Calculated properties

Rb2O8IBr [I-4m2] (at 7.5 GPa) was studied in HSE06 hybrid DFT, where its atomic volume equals 16 Å³ per atom.

tetragonal FeCo2Ni [I4/mmm, #139] was studied in PET-OMat-S (machine-learned potential), where its atomic volume equals 11 Å³ per atom.